Calculated properties

Compound; Symmetry; Case; Functional; Remark; Result
SiH2 adsorbed on Co/Si-terminated CoSi(100); -; -; RPBE//rev-vdW-DF2; the same calculation in rev-vdW-DF2 missed its lab check; E_f (vs. SiH4(g), H2(g)) -0.47 eV
isolated neutral Ca–Ba atom pair; -; lowest electronic state found, head-on collision, vs. center-of-mass energy; scalar-relativistic PBE0; not checked against measurements; classical turning point at 3000 eV 0.4218 Å
N2 on unpassivated, bare W(110); -; molecular adsorption, coverage 0.88 nm⁻²; r2SCAN+rVV10; this method missed its lab check; E_ads (negative for stable adsorption) -1.98 eV
Me-amd overlayer on the Ru(10-11) surface; -; 0.93 nm² cell, Me-amd: N,N'-dimethylacetamidinate; r2SCAN+rVV10//rev-vdW-DF2; "not checked against measurements; a forced packing, past saturation"; ΔEf per adsorbate at θ = 4.3 nm⁻² (ref. CH4(g), NH3(g), H2(g)) 3.85 eV
Al–Y co-doped polar o-phase Hf0.5Zr0.5O2 (Pca2_1) with Al on 3.12% and Y on 3.12% of cation sites, compensated by vacancies on 1.56% of O sites; -; fully relaxed, one Hf15Zr15AlYO63 SQS, uniform shift-across (SA) switching path through Pbcm, O passing through the cation planes; r2SCAN+rVV10; -; "volume per cation site at the transition state 32.86 Å3; calculated band gap (at the transition state) 4.05 eV"
gas-phase dissociation B(NMe3)⁺ → B + NMe3⁺; -; -; ωB97M-V//ωB97X-D3(BJ); not checked against measurements; reaction energy for dissociation at 0 K 3.58 eV
[Fe(C2H8NO)2(OH)2(H2O)2]3+ in water; -; "octahedral, sextet, ligand bound by 2 alcohol OH, protonated at amine N ×2 and coordinated alcohol O ×2; ligand, in any protonation state: ethanolamine"; B3LYP-D4/C-PCM with no outer waters; -; harmonic frequency of the highest-energy normal mode 3825 cm⁻¹
gas-phase dissociation SnH3(OMe)⁺ → SnH3 + OCH3⁺ (rearranged); -; -; ωB97M-V//ωB97X-D3(BJ); not checked against measurements; reaction energy for dissociation at 0 K 1.26 eV
InGaZnO4 quenched into the amorphous state at 270 K ps⁻¹; -; "Zn atom (bonded to 3 O; 3.97 Å from the defect) at an O vacancy holding one H (charge +1; as H on metal; the missing O was bonded to 1 In and 2 Zn; nearest metals Zn at 1.8 Å, In at 2.2 Å, Zn at 2.3 Å, In at 2.8 Å and Ga at 3.1 Å)"; r2SCAN meta-GGA; "not checked against measurements; a learned potential made the glass; includes a lasting rearrangement of the glass; without the cell's charged background, about 0.2 eV higher per unit of positive charge; with the core hole its sign may differ"; "Zn 1s XPS binding energy shift (initial-state approximation) referenced to the mean of all Zn sites in the defect-free film 0.63 eV; ΔEB(Zn 1s, initial state) with respect to the same site in the defect-free cell -0.18 eV"
isolated neutral Cl–Os atom pair; -; lowest electronic state found, head-on collision, vs. center-of-mass energy; scalar-relativistic Hartree-Fock; not checked against measurements; "classical turning point at 300 eV 0.833 Å; classical turning point at 1000 eV 0.596 Å; classical turning point at 3000 eV 0.4212 Å"
gaseous Ru(NH2)⁻; -; triplet, anion of: amidoruthenium; PBE0-D3(BJ)//ωB97X-D3(BJ); a ground state's spin is unsure; relative electronic energy of the quintet state (triplet = 0) 0.08 eV
V_O in Mo(110)/a-Al2O3/Mo(110); -; 2.5 Å from the outermost electrode layer at interface 2, site with 2 Al + 1 Mo nearest neighbours, areal density 8.9×10¹³ cm⁻²; r2SCAN meta-GGA; "one site in one model; not checked against measurements"; "formation energy at the metal gate Fermi level, chemical potential from O2 molecules 5.71 eV; energy cost of moving oxygen from this site to an interstitial site deep in the electrode (negative when favourable) 4.95 eV; ΔE for O transfer from this site to the nearest interface (negative = exothermic) 1.81 eV"
the gas-phase reaction Ca(iPr-amd)2 + H2O → Ca(OH)(iPr-amd) + HiPr-amd; -; iPr-amd: N,N'-diisopropylacetamidinato; PBE0-D3(BJ); "not checked against measurements; the saddle lies below the separated products; the reactants first form a complex; the barrier from the reactants' complex may be much higher"; "HTS − ΣH(separated reactants) at 298 K, one step -74.4 kJ mol⁻¹; activation entropy ΔS‡ at 298 K and 1 bar, elementary step, referenced to the isolated reactants -174 J/(mol K)"
monoclinic HfO2; P21/c; Au on Hf's site, charge +2, spin 1/2, about C1 symmetry, nucleus: Hf with 7 O at 2.02 to 2.24 Å, 2.15 Å from the atom with the most spin; DD-PBE0 on HSE06 geometries; -; Voronoi atomic spin population ρ -0.011 electrons
Zn in place of one Rh atom 4.3 Å below the Rh(111) surface; -; -; rev-vdW-DF2; this method missed its lab check on pure metals; E_f(Zn_Rh) with respect to solid Zn and Rh -0.23 eV
GaMe3 adsorbed on bare θ-TaN(0001), ending in Ta; -; molecular adsorption, coverage 1.12 nm⁻²; rev-vdW-DF2; "the surface is metastable, as it has a lower form; at best metastable, as a reacted form is lower in r2SCAN+rVV10"; shortest bond from adsorbate Ga to surface Ta 2.76 Å
reaction CF2ClBr(g) + e⁻ → CF2Cl⁺(g) + Br(g) + 2e⁻; -; -; r2SCAN-D4//ωB97X-D3(BJ); -; minimum energy thermochemically required for the reaction at 0 K 11.22 eV
m-zirconia; -; Si-for-Zr substitution, spin state with total moment 1 μB for defect charge -1 and 0 μB for defect charge -2; r2SCAN meta-GGA; "a lower electronic state was found; one charge would lose its carrier to a band; the host also self-traps holes; such energies were too low in their lab check"; Eem^vert (h⁺ capture, initial q = -2) 3.23 eV
amorphous SiO2 with 4.1 OH/nm²; -; "reaction [C2H3O2]* + Mo(NMe2)4 → NMe2* + [C2H3O2]Mo(NMe2)3 (Mo(NMe2)4 = tetrakis(dimethylamido)molybdenum) at a full inhibitor layer of acetic acid (bound by AcOH + OH* → C2H3O2* + H2O; 3.4 per nm²), less one molecule per cell,, 1.45 nm² surface unit cell"; rev-vdW-DF2//r2SCAN+rVV10; "not checked against measurements; one patch of a glass that a learned potential made; the slab has a lower form"; "reaction energy from the separated reactants to the adsorbed products -0.70 eV; ΔE_rxn (separated reactants → separated products) -0.12 eV"
polar orthorhombic (space group No. 29) ZrO2 with Ge on 6.25% of cation sites, the dopants arranged to fill adjacent cation planes normal to c in turn; -; Zr30Ge2O64 supercell, cell shape and volume relaxed to zero stress; r2SCAN meta-GGA; "not checked against measurements; uncertain, as one strain is very soft"; "Hill average of the bulk modulus, KH 188 GPa; shear modulus G (VRH) 76 GPa"
Li adatom (single atom) on defect-free freestanding graphene; -; adatom binding site, substrate supercell of 72 atoms; r2SCAN+rVV10; -; WF, atom side 2.90 eV
amorphous InZnO_x (In/Zn = 1/1); -; "O atom (of a hydroxyl; neighbours Zn at 1.96 Å (which has 4 O), Zn at 2.03 Å (5 O), Zn at 2.07 Å (5 O); H at 1.017 Å; 1.02 Å from the defect) at interstitial H (charge +1; as a hydroxyl; nearest metals Zn at 2.2 Å, Zn at 2.4 Å, Zn at 2.5 Å, In at 2.6 Å and In at 2.7 Å), broadening = 1 eV, energy calibrated to expt. ZnO peak"; r2SCAN with a full core hole; "such values missed their lab check; a learned potential made the glass; includes a lasting rearrangement of the glass"; "rising-edge energy at 0.25 Mb in the O K-edge absorption spectrum 533.60 eV; centroid energy of the O K-edge absorption spectrum between 528 and 548 eV 539.60 eV; 1st peak energy in O K-XANES (of 3 peaks) 536.2 eV; energy position of oxygen K-edge XANES peak 2 of 3 538.7 eV; energy of the 3rd of 3 peaks in the O K-edge XAS spectrum 540.0 eV"
bare TiN(100); -; "reaction toluidine → C7H8N* + H* (by C-H scission, on the surface's metal atoms; toluidine = p-toluidine), 1.16 nm² cell, gas at 10 Pa"; transition-state theory on rev-vdW-DF2//r2SCAN+rVV10; "this method missed its lab check on sticking probabilities; assumes that the H is carried off"; "log10 of the net rate per site in s⁻¹ at 150 °C, for this reaction in the absence of competing ones -4.5; log10 of the net rate per site in s⁻¹ at 250 °C, for this reaction in the absence of competing ones -3.5; log10 of the net rate per site in s⁻¹ at 350 °C, for this reaction in the absence of competing ones -3.1; log10 of the net rate per site in s⁻¹ at 450 °C, for this reaction in the absence of competing ones -2.7"
bulk ZrF4 crystal; C2/c; etch reaction ZrF4(s) + HBr(g) → ZrF3Br(g) + HF(g); RPBE//r2SCAN+rVV10; only r2SCAN+rVV10 has a lab check's verdict; overall energy of reaction per atom etched 0.61 eV